Task: estimate the r2SCAN result for CsRbZrO3 (space group C2/c).
Answer: electron effective mass along [010] 0.42 m0, electron effective mass in a direction tilted 8 degrees from the a axis 0.47 m0 and electron m* at 8° relative to the a–b plane normal 0.52 m0

Q: What does r2SCAN give for alpha-boron suboxide?
A: The in-plane (ab) electron effective mass is 0.37 m0 and the effective electron mass in the c direction is 0.28 m0.

Task: estimate the r2SCAN+rVV10 result for C10H3Cl6NO (space group P21).
Answer: electron effective mass along [010] 4.2 m0, electron effective mass in a direction tilted 2 degrees from the a axis 6.8 m0 and electron m* at 2° relative to the a–b plane normal 10 m0

Task: estimate the r2SCAN+rVV10 result for C18H17N3O (space group P21).
Answer: electron effective mass along [010] 23 m0 and electron effective mass in a direction tilted 5 degrees from the a axis 30 m0

Q: What does r2SCAN+U give for NaGe2VO6 (space group C2/c)?
A: The m_e* at 3° from [10−1] is 12 m0, the electron m* at 22° relative to the a–b plane normal is 18 m0 and the electron effective mass along [010] is 22 m0.

Task: estimate the r2SCAN+rVV10 result for BiLaS3 (space group P2_1/c).
Answer: effective electron mass along c* 1.1 m0, electron effective mass along [010] 1.3 m0 and electron effective mass along the a axis 1.4 m0

Task: estimate the r2SCAN result for Sr2CaIrO6 (space group P21/c).
Answer: electron effective mass along [010] 0.73 m0, electron effective mass along the a axis 0.92 m0 and effective electron mass along c* 22 m0

Task: estimate the r2SCAN result for PuK6O6 (space group R-3).
Answer: in-plane (ab) electron effective mass 48 m0